tetragonal ScTaO₄ (No. 115)
functional: DFT-PBE
remark: doubtful: it includes the strain energy of another functional's geometry
ΔHf: -3.00 eV atom⁻¹